First-principles data

| Crystal | Space group | lab value | Theory | Remark | E_form [eV/atom] |
|---|---|---|---|---|---|
| Cd3STe2 | Imm2, #44 | - | PBEsol | - | -0.45 |
| LuNbO4 (lutetium niobate) | C2/m, #12 | - | r²SCAN | - | -3.35 |
| Sn7Si5C2 | R3m, #160 | - | r²SCAN+SOC | - | 0.58 |
| Au-Sn-In compound Au3Sn2In | P-6m2, #187 | - | PET-OMat-S (machine-learned potential) | - | 0.01 |
| K3Lu3Se4S2 | C2/m, #12 | - | PET-MAD-S 1.6 (machine-learned potential) | - | -2.02 |
| In4P2AsSb | P3m1, #156 | - | PBEsol | - | -0.13 |
| Cd5SSe4 | R3m | - | HSE06 | doubtful: it includes the strain energy of another functional's geometry | -0.77 |
| InB4P4Sb | I-4, #82 | - | PET-OMAD-S (machine-learned potential) | - | -0.09 |
| Cu-Al compound CuAl7 | C2/m, #12 | - | PET-OMat-S (machine-learned potential) | - | -0.01 |
| magnesium lead tin sulfide MgPb2SnS4 | C2/m, #12 | - | AM05 | doubtful: it includes the strain energy of another functional's geometry | -0.64 |
| Ca-Ag-Cu compound CaAgCu | P4/nmm, #129 | - | TM | doubtful: it includes the strain energy of another functional's geometry | -0.01 |
| Li3TbBi2 | P-3m1 | - | PET-OMat-S (machine-learned potential) | - | -0.65 |
| LiGaSTe | Cc, #9 | - | BLYP | - | -0.88 |
| Ca-Au-Ga compound Ca2AuGa3 | Cm, #8 | - | PET-OMat-S (machine-learned potential) | - | -0.63 |
| lanthanum rhodium germanide LaRhGe | I4_1md, #109 | - | PET-OMat-S (machine-learned potential) | - | -0.88 |
| yttrium aluminum gallium nitride Y4AlGaN6 | C2/m, #12 | - | PBEsol | - | -1.29 |
| linzhiite (iron disilicide) | - | formation enthalpy -77.8 kJ/mol (tetragonal) | LDA | - | -0.56 |
| CaMnSiCO6 | R3, #146 | - | r²SCAN | - | -2.34 |
| Nb-V-Au compound Nb2VAu | Ama2, #40 | - | HSE06 | doubtful: it includes the strain energy of another functional's geometry | -0.16 |
| barium calcium nitride BaCaN12 | Pm, #6 | - | HSE06 | doubtful: two programs disagree under PBEsol | -0.05 |
| magnesium copper fluoride MgCuF4 | P2_1/c, #14 | - | r²SCAN | - | -2.82 |
| La-Mg-In compound LaMg6In2 | P4/mmm, #123 | - | PBEsol | - | -0.19 |
| WCo2 | Cmcm | - | LDA | doubtful: it includes the strain energy of another functional's geometry | -0.07 |
| Tl4AgBr3I2 | C2/m, #12 | - | r²SCAN+SOC | - | -0.80 |